Calculated properties

- Zn4S2TeSe in P2221, #17, 2 + 2 superlattice: RS-DDH calculated band gap 2.40 eV
- Sc2Co3Ir3B4 in P6/mmm, #191, 1 + 1 superlattice: r2SCAN density of states N(E) averaged over approximately E_F ± 0.4 eV 0.399 states/eV per atom, electron spin polarization in an energy window around E_F 18.35 %, largest local spin magnetic moment μ_spin 0.743 μB
- YLuH2ClI3 in P3m1, #156, 2 + 2 superlattice: MGGAC electron effective mass m* 2.06 m_0
- Ta4ReWMn2 in Pmm2, #25: TM density of states N(E) averaged over approximately E_F ± 0.4 eV 0.476 states/eV per atom
- MgSnO3 in Cmcm, #63: HSE06 electron effective mass m* 0.28 m_0
- Cu2InGaO4 in R-3m, #166, 1 + 1 superlattice: PBEsol calculated band gap 0.46 eV
- Cr6CuPt in Pm-3, #200, 1 + 1 superlattice: SevenNet-0 (machine-learned potential) K_0 239 GPa
- NbCuNi in Pma2, #28, 2 + 2 superlattice: r2SCAN average volume per atom 13.1 Å³/atom
- CdSnSe in Cmme, #67: HSE06 density of states N(E) averaged over approximately E_F ± 0.4 eV 0.173 states/eV per atom
- Ta2CSeTe, sheet: HSE06+D3(BJ) (remark: doubtful: it includes the strain energy of another functional's geometry) heat of formation -0.65 eV per atom
- Sr4CdInSi2 in Pmm2, #25, 2 + 2 superlattice: PBEsol calculated band gap 0.00 eV
- IrGe in Pnma, #62: r2SCAN density of states N(E) averaged over approximately E_F ± 0.4 eV 0.486 states/eV per atom
- USbAsO6 in C2/m, 2 + 2 superlattice: HSE06+D3(BJ) calculated band gap 2.50 eV
- Cr4Fe2AlGa in Pmmm, #47, 1 + 1 superlattice: SevenNet-0 (machine-learned potential) Voigt–Reuss–Hill shear modulus 71.06 GPa, Young's modulus (Voigt–Reuss–Hill average) 191.8 GPa, VRH Poisson's ratio 0.349, v_L (polycrystal) 6.453 km s⁻¹, transverse elastic wave velocity in the polycrystal 3.104 km s⁻¹, Debye characteristic temperature from elastic data 457.4 K
- NiPtO4 in P-3m1, #164, 2 + 2 superlattice: EV93 electron effective mass m* 1.47 m_0
- Na2SrSeS in P3m1, 3 + 3 superlattice: r2SCAN harmonic mean of the directional hole effective masses 0.863 m_0